[r2SCAN+U+rVV10] KMn5Br12 (C2/m): states at the Fermi level per eV per atom of its element (Mn 3d) = 0.21, states at the Fermi level per eV per atom of its element (Br 4p) = 0.34